Calculations on an O atom (bonded to 1 In and 2 Zn; to 2 In and 2 Zn without the defect; 2.84 Å from the defect) at an O vacancy with one H 3.9 Å away (charge +1; as H on metal; the missing O was bonded to 1 In and 3 Zn; the metals nearest to the vacant site are Zn at 2.0 Å, Zn at 2.1 Å, Zn at 2.4 Å, In at 2.5 Å and In at 3.0 Å) in amorphous InGaZnO_x (In/Ga/Zn molar ratio 3/1/1) with HSE06 on r2SCAN geometries (remark: such values missed their lab check; a learned potential made the glass; the sign means little, as η is near 1) yield a ¹⁷O quadrupolar coupling constant C_Q of -2.97 MHz.
Calculations on a Pd-for-Ge substitution in rutile GeO$_{2}$ (net spin moment: 0 μB for charge 0, 1 μB for charge -1) with DD-r2SCAN yield an acceptor level (0/−) above E$_{v}$ of 3.29 eV and an acceptor level (0/−) below E$_{c}$ of 1.71 eV.